PBEsol run on orthorhombic Al1 In2 P3 (Imm2) finished: lattice constant a = 4.057 Å, lattice constant b = 12.16 Å, lattice constant c = 5.733 Å, density = 4.104 g/cm³, mean distance to the nearest neighbour = 2.424 Å
MACE-MPA-0 (machine-learned potential) run on BaSrAl8 (Cmmm) finished: bulk modulus = 55 GPa
r²SCAN run on Ga4PBi2Sb (I-42m), at 0.5 GPa finished: volume = 27.6 Å³/atom
PBE+U run on monoclinic Ag1 Cr1 O4 Pd2 (C2/c) finished: net moment = 0.13 μB/atom